Simulation summary

Task: estimate the GGA-PBE result for RuCoSi4 (space group P4/mmm).
Answer: average DOS within approximately ±0.2 eV of the Fermi level 0.415 states/eV per atom

Task: estimate the TPSS result for cubic lanthanum dihydride (initially fluorite-type).
Answer: average DOS within approximately ±0.2 eV of the Fermi level 0.296 states/eV per atom and mean Fermi speed 5.417 10⁵ m/s

Q: What does GGA-PBEsol give for LuVCd (space group I4mm) (remark: not the ground state)?
A: The average DOS within approximately ±0.2 eV of the Fermi level is 1.004 states/eV per atom, the mean Fermi speed is 2.059 10⁵ m/s, the spin polarization near the Fermi level is 22.94 % and the largest atomic spin magnetic moment is 2.456 μB.

Task: estimate the r²SCAN result for SnGeSi (space group Imm2) (+3% uniaxial strain parallel to [100]) (remark: doubtful).
Answer: average DOS within approximately ±0.2 eV of the Fermi level 0.029 states/eV per atom

Task: estimate the GGA-PBEsol result for InBP2 (space group R3m) ((0001) in-plane biaxial strain of -1.2%).
Answer: average DOS within approximately ±0.2 eV of the Fermi level 0.152 states/eV per atom, mean Fermi speed 4.059 10⁵ m/s, total energy per atom referenced to zero strain 2.331 meV per atom and average in-plane normal stress (+ tensile, − compressive) -1.528 GPa

Task: estimate the GGA-PBEsol result for Ni3Ag3Sn2 (space group Pm).
Answer: average DOS within approximately ±0.2 eV of the Fermi level 0.558 states/eV per atom

Q: What does GGA-PBEsol give for hcp technetium (under uniaxial strain of +2.4% in the [1-100] direction, other dimensions fixed)?
A: The average DOS within approximately ±0.2 eV of the Fermi level is 1.032 states/eV per atom, the mean Fermi speed is 4.868 10⁵ m/s and the axial stress under uniaxial loading (tensile positive) is 11.59 GPa.

Task: estimate the r2SCAN+rVV10 result for InBNP (space group P3m1).
Answer: average DOS within approximately ±0.2 eV of the Fermi level 0.338 states/eV per atom

Q: What does r²SCAN give for HfTiN2 (space group Pmmn) (-1% biaxial strain in the (001) plane)?
A: The average DOS within approximately ±0.2 eV of the Fermi level is 0.352 states/eV per atom, the total energy per atom referenced to zero strain is 3.831 meV per atom and the average in-plane normal stress (+ tensile, − compressive) is -5.869 GPa.

Q: What does GGA-PBE give for Rb2CrF6 (space group Fm-3m) (+3% biaxial strain parallel to (001), zero out-of-plane strain) (remark: doubtful: the average over energy may be far from the value at the Fermi level itself, and can even change the other way)?
A: The average DOS within approximately ±0.2 eV of the Fermi level is 0.836 states/eV per atom.

Q: What does GGA-PBEsol give for MnVP2 (space group Pmn21) (-3% uniaxial strain along [100], other dimensions held)?
A: The average DOS within approximately ±0.2 eV of the Fermi level is 0.762 states/eV per atom, the total energy per atom referenced to zero strain is 9.554 meV per atom and the axial stress under uniaxial loading (tensile positive) is -8.600 GPa.

Task: estimate the rev-vdW-DF2 result for In2SbCl (space group P-6m2).
Answer: average DOS within approximately ±0.2 eV of the Fermi level 0.317 states/eV per atom

Task: estimate the GGA-PBEsol result for In2GaAs2Sb (space group P3m1) (+5.4% shear strain between [1-100] and [0001]).
Answer: average DOS within approximately ±0.2 eV of the Fermi level 0.063 states/eV per atom, total energy per atom referenced to zero strain 5.703 meV per atom and shear stress τ 1.174 GPa

Task: estimate the GGA-PBE result for NaZn4Sb2 (space group R-3m) (remark: doubtful).
Answer: average DOS within approximately ±0.2 eV of the Fermi level 0.309 states/eV per atom

Task: estimate the GGA-PBE result for NbMoAs4 (space group Cm) (under uniaxial strain of +2.4% in the [010] direction, other dimensions fixed).
Answer: average DOS within approximately ±0.2 eV of the Fermi level 0.507 states/eV per atom, total energy per atom referenced to zero strain 5.764 meV per atom and axial stress under uniaxial loading (tensile positive) 4.270 GPa

Q: What does GGA-PBE give for half-Heusler MnCoSb (space group F-43m) (remark: doubtful)?
A: The average DOS within approximately ±0.2 eV of the Fermi level is 0.880 states/eV per atom and the spin polarization near the Fermi level is 6.55 %.